We ran HSE on MgIn2Se4 (space group I-4) and found that its formation enthalpy is -0.9 eV per atom.
When NaSbV4O12 (space group P-1) is calculated with GGA-PBEsol, the formation enthalpy is -2.2 eV per atom.
We ran HSE on rhombohedral CdI₆K₂Sn (space group R3) and found that its formation enthalpy is -1.1 eV per atom.
When trigonal BBa₂BrO₃ (space group P321) is calculated with r²SCAN, the formation enthalpy is -2.9 eV per atom.
We ran SevenNet-l3i5 (machine-learned potential) on monoclinic Pb₂S₃Sn₄Te₃ (space group P2/m) and found that its formation enthalpy is -0.3 eV per atom.
We ran GGA-PBEsol on tetragonal As₂Ga₃P (space group I-4m2) and found that its formation enthalpy is -0.3 eV per atom.
We ran BEEF-vdW on Ti2TaIr (space group P42/mmc) and found that its formation enthalpy is -0.5 eV per atom.
When tetragonal Ag₅Mn₂Sb (space group I4mm) is calculated with GGA-PBEsol, the formation enthalpy is 0.2 eV per atom.